DFT results

When the initial uptake of bis(2,4-dimethylpentadienyl)ruthenium with no inhibitor on clean Ru(0001) versus OH/NH-terminated β-Si3N4(0001) (6.0 and 6.0 nm⁻², respectively) (gas-phase precursor at a pressure of 10 Pa) is calculated with transition-state theory on optB88-vdW//r2SCAN+rVV10 (no better than guessing on published processes) (remark: r2SCAN+rVV10 missed its lab check on sticking probabilities; first steps on ideal surfaces, not a film's selectivity; the slab has a lower form; this approach missed its lab check on selectivity; uptake on Ru(0001) may be too high; uptake on hydroxylated Si3N4 may be too low), the log10(rate on Ru(0001) / rate on hydroxylated Si3N4) at 150 °C is 6.7, the log10(rate on Ru(0001) / rate on hydroxylated Si3N4) at 250 °C is 5.2 and the log10(rate on Ru(0001) / rate on hydroxylated Si3N4) at 350 °C is 4.9.